Computed values

- orthorhombic Y6CoNi (Pmc2_1, #26): DFT (r2SCAN) zz component of the Co electric-field-gradient tensor in its principal axis system 5.88 ×10²¹ V/m², quadrupole asymmetry parameter for cobalt 0.92, absolute value of eQV_zz/h at the cobalt nucleus 59.7 MHz, highest Co NQR frequency 11.6 MHz, zz component of the Ni electric-field-gradient tensor in its principal axis system 7.04 ×10²¹ V/m², quadrupole asymmetry parameter for nickel 0.42
- NiMnTeS (R3m): r2SCAN+rVV10 r.m.s. amplitude of thermal vibration of Ni along the c-axis at T = 298 K 0.111 Å, rms displacement of Ni perpendicular to c at 298 K 0.109 Å, r.m.s. amplitude of thermal vibration of Mn along the c-axis at T = 298 K 0.139 Å, rms displacement of Mn perpendicular to c at 298 K 0.113 Å, r.m.s. amplitude of thermal vibration of Te along the c-axis at T = 298 K 0.123 Å, rms displacement of Te perpendicular to c at 298 K 0.102 Å
- tetragonal BaSr4Te5 (I4/mmm, #139), hole transport: HSE06 + SOC Seebeck coefficient at 300 K and a carrier concentration of 1e+18 cm⁻³ 459 μV/K, Seebeck coefficient at 300 K and a carrier concentration of 1e+19 cm⁻³ 266 μV/K, Seebeck coefficient at 300 K and a carrier concentration of 1e+20 cm⁻³ 101 μV/K, Seebeck coefficient at 300 K and a carrier concentration of 1e+21 cm⁻³ 26 μV/K
- monoclinic LaY3Cr4O12 (Pm, #6): DFT (r2SCAN) antiferromagnetic transition temperature 106 K, molecular-field ordering temperature 157 K, magnon band width 29 meV, minimum magnon velocity v_min 7.8 km/s
- PdAuAl (P-62m): DFT (r2SCAN) absolute value of eQV_zz/h at the gold nucleus 109 MHz, highest Au NQR frequency 61.8 MHz
- V3OF11 (P-1): r2SCAN+U+rVV10 distance to the convex hull 13 meV/atom
- Ba2TaO4 (C2/m): r2SCAN+rVV10 Fermi-level density of states 0.11 per eV per atom
- tetragonal MnPd5Sb (P4/mmm, #123): r2SCAN + SOC magnetic anisotropy constant K -0.097 MJ/m³, magnetic anisotropy energy (MAE) -0.071 meV per magnetic atom